DFT results

- CF2 adsorbed on fluorinated monoclinic HfO2(001), with 7.6 bridging F per nm², coverage 0.95 per nm², reacted: split into CF (on Hf and O) and F (on Hf), 1 C-F bond opened: rev-vdW-DF2//r2SCAN+rVV10 (remark: not checked against measurements; one of several forms of this termination; the surface is metastable, as it has a lower form; other products may be lower) reactive adsorption energy relative to the gas-phase molecule (negative = exothermic) -2.58 eV